| crystal | system | method | remark | result |
|---|---|---|---|---|
| Ba-substituted polar orthorhombic Hf₀.₅Zr₀.₅O₂ with Ba on 3.12% of cation sites and 1.56% of the O sites vacant to compensate it | εxx = εyy = -1% referred to the polar phase's (111) plane, this phase's own lowest-energy orientation, one SQS realization, Zr₁₆Hf₁₅BaO₆₃ | DFT-PBEsol | not checked against measurements | energy relative to the polar orthorhombic Pca2_1 film 0.0 meV per formula unit |
| oxygen vacancy with incorporated nitrogen near the interface between amorphous Al₂O₃ and the amorphous InGaZnO₄ beneath it | d_int = 6.6 Å (in a-InGaZnO₄, from interface #2) | DFT-r2SCAN | one site in one model; a metastable level in HSE06; the glass itself may hold the carrier; includes a wider rearrangement of the stack; an unsure charge correction; its depth differs with its charge; the same calculation in HSE06 missed its lab check | trap energy ET − EV for the +2/+1 transition, with respect to the a-InGaZnO₄ valence band 1.18 eV |
| reaction cyclo[CH2CHCHCHCHCH]* → C6H6* + H* on Si/Ti-terminated C54-TiSi2(131) (axes a < b < c) | - | RPBE//rev-vdW-DF2 | - | Ea from the adsorbed reactant 0.62 eV |
| amorphous mixed oxide of indium, gallium and zinc in the atomic proportions 5:1:3 | In atom (bonded to 5 O; 2.72 Å from the defect) at interstitial H (charge +1; as a hydroxyl; nearest metals Zn at 2.4 Å, Zn at 2.5 Å, Zn at 2.5 Å, In at 2.6 Å and In at 2.7 Å) | LAK on r²SCAN geometries | such values missed their lab check, which had only other elements; a learned potential made the glass; the structure isn't a minimum in HSE06; includes a lasting rearrangement of the glass | ¹¹⁵In C_Q -208 MHz |